Calculated properties

Crystal & Symmetry & Case & Theory & Remark & Result \\
\hline
La2PdGa10 & - & (101) film, about 13 Å thick (on the ordered crystal's own axes) & DFT-PBEsol & - & density of states N(E) averaged over approximately E$_{F}$ ± 0.2 eV 0.336 states/eV per atom \\
IrCo$_{2}$Al & P4/mmm & - & DFT-PBEsol & - & density of states N(E) averaged over approximately E$_{F}$ ± 0.2 eV 1.273 states/eV per atom; average v$_{F}$ 2.481 10⁵ m/s; G$_{H}$ 139.4 GPa; Young's modulus (Voigt–Reuss–Hill average) 351.7 GPa; C$_{11}$ 489.4 GPa; C$_{12}$ 95.52 GPa \\
Zr$_{6}$N$_{5}$ (1 1 0) & C2/m & 9.3 Å thick film & DFT-r2SCAN & - & density of states N(E) averaged over approximately E$_{F}$ ± 0.2 eV 0.450 states/eV per atom \\
Mg$_{2}$TiAu$_{3}$ (1 1 0) & P4/mmm & 8.9 Å thick film & mBEEF & - & density of states N(E) averaged over approximately E$_{F}$ ± 0.2 eV 0.519 states/eV per atom; maximum spin magnetic moment on a single atom 1.294 μB \\
PdNi$_{3}$ (11$\bar{2}$0) & R$\bar{3}$m & 7.7 Å thick film & DFT-PBEsol & - & density of states N(E) averaged over approximately E$_{F}$ ± 0.2 eV 1.690 states/eV per atom; spin polarization around the Fermi energy -78.53 %; maximum spin magnetic moment on a single atom 0.851 μB \\
AgCu (1 0 0) & P4/nmm & 4.3 Å thick film & DFT-HSE06 & - & density of states N(E) averaged over approximately E$_{F}$ ± 0.2 eV 0.246 states/eV per atom \\
TiNiAl$_{2}$ (11$\bar{2}$0) & P3m1 & 7.0 Å thick film & vdW-DF-cx & - & density of states N(E) averaged over approximately E$_{F}$ ± 0.2 eV 0.801 states/eV per atom \\
CaAg$_{2}$Ga (10$\bar{1}$0) & R$\bar{3}$m & 3.9 Å thick film & DFT-r2SCAN & - & density of states N(E) averaged over approximately E$_{F}$ ± 0.2 eV 0.444 states/eV per atom \\
TiCo$_{2}$Ge (1 1 0) & Fm$\bar{3}$m & 8.2 Å thick film & DFT-r2SCAN & - & density of states N(E) averaged over approximately E$_{F}$ ± 0.2 eV 0.498 states/eV per atom; spin polarization around the Fermi energy 11.37 %; maximum spin magnetic moment on a single atom 1.163 μB \\
W2IrRh & P4/mmm & - & SG4 & - & density of states N(E) averaged over approximately E$_{F}$ ± 0.2 eV 0.452 states/eV per atom; average v$_{F}$ 7.151 10⁵ m/s \\
Nb2W4Mo3 & P-3m1 & (10-10) surface, 7.8 Å film & DFT-r2SCAN & - & density of states N(E) averaged over approximately E$_{F}$ ± 0.2 eV 0.767 states/eV per atom \\
La$_{3}$Ti$_{2}$N$_{6}$ (1 0 1) & I4/mmm & 11.6 Å thick film & DFT-PBEsol & - & density of states N(E) averaged over approximately E$_{F}$ ± 0.2 eV 0.361 states/eV per atom \\
Ag5In4 & P-1 & (010) surface, 9.1 Å film & r²SCAN+D3(BJ) & - & density of states N(E) averaged over approximately E$_{F}$ ± 0.2 eV 0.347 states/eV per atom \\
PtGaAl4 & I41/amd & (110) surface, 10.5 Å film & DFT-PBEsol & - & density of states N(E) averaged over approximately E$_{F}$ ± 0.2 eV 0.332 states/eV per atom \\
SrCuZn$_{3}$ & Cmcm & - & r²SCAN+D3(BJ) & - & density of states N(E) averaged over approximately E$_{F}$ ± 0.2 eV 0.539 states/eV per atom \\
Co$_{2}$NiAl (1 0 0) & I$\bar{4}$m2 & 7.3 Å thick film & DFT-HSE06 & - & density of states N(E) averaged over approximately E$_{F}$ ± 0.2 eV 0.203 states/eV per atom; spin polarization around the Fermi energy 12.67 %; maximum spin magnetic moment on a single atom 2.215 μB \\
BaPt2CuGa4 & R-3m & (10-10) surface, 4.9 Å film & DFT-PBEsol & doubtful & density of states N(E) averaged over approximately E$_{F}$ ± 0.2 eV 0.404 states/eV per atom \\
gamma-ZrH & P42/mmc & (101) surface, 8.1 Å film & DFT-PBEsol & - & density of states N(E) averaged over approximately E$_{F}$ ± 0.2 eV 0.858 states/eV per atom \\
SrRh$_{2}$Al$_{2}$ (1 0 0) & P4/nmm & 8.6 Å thick film & v2-sregTM & - & density of states N(E) averaged over approximately E$_{F}$ ± 0.2 eV 0.515 states/eV per atom \\
PdAg$_{3}$ (1 0 0) & Pmmn & 9.3 Å thick film & BLYP & - & density of states N(E) averaged over approximately E$_{F}$ ± 0.2 eV 0.319 states/eV per atom \\
Ta$_{5}$W$_{4}$Zn (1 0 1) & P4/mmm & 6.3 Å thick film & DFT-PBEsol & - & density of states N(E) averaged over approximately E$_{F}$ ± 0.2 eV 1.063 states/eV per atom \\
Ca$_{3}$ZrPd$_{4}$ (1 1 0) & P4/mmm & 9.6 Å thick film & DFT-PBEsol & doubtful & density of states N(E) averaged over approximately E$_{F}$ ± 0.2 eV 0.551 states/eV per atom \\
BaPdAg$_{2}$Ga$_{4}$ (10$\bar{1}$0) & R$\bar{3}$m & 5.1 Å thick film & r²SCAN+D3(BJ)-ATM & doubtful & density of states N(E) averaged over approximately E$_{F}$ ± 0.2 eV 0.433 states/eV per atom \\
VGe2 & P6222 & (11-20) surface, 6.3 Å film & DFT-r2SCAN & - & density of states N(E) averaged over approximately E$_{F}$ ± 0.2 eV 0.570 states/eV per atom \\